ordered Sc0.5In0.5N in P4/mmm
functional: DFT (r2SCAN)
net spin moment: 0.0 μB per atom

Ni2Cr2Se5 in C2/m
functional: r2SCAN+rVV10
maximum local magnetic moment: 2.90 Bohr magnetons
Js: 0.00 T

La3LuO6 in P-6m2
functional: DFT (r2SCAN)
net spin moment: 0.0 μB per atom

KCrTe2 in Fd-3m
functional: hybrid DFT (HSE06)
calculated minimum vertical gap between the valence and conduction bands: 1.05 eV